First-principles data

* cubic cobalt(II) oxide in Fm-3m, No. 225: hybrid DFT (HSE06) (remark: not the ground state; doubtful: the run may have ended in a false, metastable or unconverged electronic or spin state) largest local spin magnetic moment μ_spin 2.706 μB; vs measured: ordered moment 3.8 μB (rock salt, for Co)
* orthorhombic Cu4P2O9 in Pnma, No. 62, lattice fixed to that of Ni4P2O9: PBEsol+U largest local spin magnetic moment μ_spin 0.755 μB
* monoclinic VNi2PO7 in Cm, No. 8, collinear up-up-down state: N12 largest local spin magnetic moment μ_spin 1.501 μB, energy relative to the FM-initialized state -2.147 meV per Ni atom
* cubic NiCdRbCsF6 in F-43m, No. 216, AFM, alternating (111) planes: DFT (LDA) largest local spin magnetic moment μ_spin 1.637 μB
* tetragonal RuBaO4 in I41/amd, No. 141, lattice fixed to that of CaRuO4: DFT (LDA) largest local spin magnetic moment μ_spin 0.943 μB
* rhombohedral InMoMg2O6 in R3, No. 146, (0001) in-plane biaxial strain of -1%: PBEsol+U largest local spin magnetic moment μ_spin 1.053 μB
* tetragonal CoIr2MgC in P4/mmm, No. 123: hybrid DFT (HSE06) largest local spin magnetic moment μ_spin 2.038 μB
* rhombohedral BiOsCa2O6 in R-3, No. 148, (0001) plane strained biaxially by -3%, remaining dimensions unchanged: DFT (LDA) largest local spin magnetic moment μ_spin 1.464 μB
* NpOSe in P4/nmm, +2.4% uniaxial strain along [100]: TASK largest local spin magnetic moment μ_spin 3.373 μB
* tetragonal MnGe4S5 in I4, No. 79, magnetic ordering: ferromagnetic: SCAN+rVV10 largest local spin magnetic moment μ_spin 4.354 μB
* orthorhombic MnAuCsTe2 in Cmme, No. 67, collinear up-up-down state: DFT (r2SCAN) largest local spin magnetic moment μ_spin 4.362 μB, E − E(FM start) -87.52 meV per Mn atom
* monoclinic TlMoOCl4 in C2, No. 5, ε_[001] = +2%, uniaxial: r²SCAN50 largest local spin magnetic moment μ_spin 0.944 μB
* triclinic MnC18N5H16O4 in P-1, No. 2, ε_[001] = +1.5%, uniaxial: DFT (r2SCAN) largest local spin magnetic moment μ_spin 3.641 μB
* monoclinic BiMn2Na3O6 in C2, No. 5: rMS-RPBEl largest local spin magnetic moment μ_spin 3.614 μB
* cubic Ir2MnGe in Fm-3m, No. 225, lattice fixed to that of ZnIr2Ge: DFT-PBEsol largest local spin magnetic moment μ_spin 3.595 μB
* defect chalcopyrite cobalt thiogallate, ferromagnetic alignment: DFT (r2SCAN) largest local spin magnetic moment μ_spin 2.413 μB
* trigonal CeLi3Sb2 in P-3m1, No. 164, shear strain of +1.2% between the [11-20] and [1-100] directions: DFT-PBEsol largest local spin magnetic moment μ_spin 0.876 μB, total energy per atom referenced to zero strain 0.395 meV per atom, shear stress 0.487 GPa
* trigonal Ga2Mn2Se5 in P-3m1, No. 164: HSEsol (remark: not the ground state) largest local spin magnetic moment μ_spin 4.595 μB
* spinel CoCr2O4 in Fd-3m: DFT (r2SCAN) (remark: not the ground state) largest local spin magnetic moment μ_spin 2.930 μB
* rhombohedral RuAg2Br6 in R-3, No. 148: PBEsol+SOC largest local spin magnetic moment μ_spin 0.985 μB, largest orbital moment magnitude on any atom 0.160 μB
* cubic Cu3Nb in Pm-3m, No. 221: PBEsol+SOC (remark: doubtful) largest local spin magnetic moment μ_spin 0.441 μB
* tetragonal Pd12MnHf3 in P4/mmm, No. 123, shear strain of +1.5% between the [001] and [110] directions: DFT-PBEsol (remark: doubtful: the result may have an error that comes from the set-up or the analysis) largest local spin magnetic moment μ_spin 4.011 μB
* orthorhombic CuAg2F4 in Cmce, No. 64: PBEsol+U+D3(BJ) largest local spin magnetic moment μ_spin 0.724 μB
* monoclinic CoSr2B2O6 in C2/m, No. 12: vdW-DF largest local spin magnetic moment μ_spin 2.571 μB